DFT results

DFT (r2SCAN) gives Mn_Si at the (131) twin boundary in C54 TiSi2 (Si-site substitution at a distance of 1.4 Å from the boundary plane, 0.73 nm² per solute atom, lattice parameters ordered a < b < c) (remark: not checked against measurements) a ΔE_seg from a substitutional site in bulk TiSi2 (negative = attractive) of -0.51 eV.